Calculated properties

1. h-BN (space group P63/mmc), O on N's site, at the measured lattice, charge 0, spin 1/2, about Cs symmetry, nucleus: B with 2 N at 1.47 Å and 1 O at 1.61 Å, with the most spin: DFT-HSE06 (remark: in a test radical the isotropic part was over 25% off the all-electron value) smallest-magnitude ¹¹B A-tensor principal component 306 MHz, ¹¹B principal hyperfine component A_2 (intermediate in magnitude) 307 MHz, boron-11 HFC principal value (largest in magnitude) 415 MHz, core-polarization contribution to the ¹¹B isotropic hyperfine coupling constant -41.6 MHz
2. GaN, B(Ga)-N(i) pair, charge +2, spin 1/2, about Cs symmetry, nucleus: B with 3 N at 1.45 to 1.47 Å, part of the defect, 1.45 Å from the atom with the most spin: DFT-HSE06 (remark: in a test radical the isotropic part was over 25% off the all-electron value) smallest-magnitude ¹¹B A-tensor principal component -15.8 MHz, ¹¹B principal hyperfine component A_2 (intermediate in magnitude) -22.1 MHz, boron-11 HFC principal value (largest in magnitude) -24.2 MHz, core-polarization contribution to the ¹¹B isotropic hyperfine coupling constant 1.96 MHz
3. Si, Au(Si)-B(Si) pair, charge 0, spin 1, about C1 symmetry, nucleus: B with 3 Si at 2.05 to 2.06 Å and 1 Au at 2.27 Å, part of the defect and with the most spin: DFT-HSE06 (remark: the ground state is unsure; in a test radical the isotropic part was over 25% off the all-electron value) smallest-magnitude ¹¹B A-tensor principal component 1.50 MHz, ¹¹B principal hyperfine component A_2 (intermediate in magnitude) 4.02 MHz, boron-11 HFC principal value (largest in magnitude) 30.1 MHz, core-polarization contribution to the ¹¹B isotropic hyperfine coupling constant -13.8 MHz
4. hafnon (HfSiO4), B(Si), charge +1, spin 1, about C2v symmetry, nucleus: B with 4 O at 1.41 to 1.55 Å, part of the defect, 1.55 Å from the atom with the most spin: DFT-HSE06 (remark: a lower, rearranged state exists; in a test radical the isotropic part was over 25% off the all-electron value) smallest-magnitude ¹¹B A-tensor principal component -17.6 MHz, ¹¹B principal hyperfine component A_2 (intermediate in magnitude) -17.8 MHz, boron-11 HFC principal value (largest in magnitude) -21.5 MHz, core-polarization contribution to the ¹¹B isotropic hyperfine coupling constant 1.83 MHz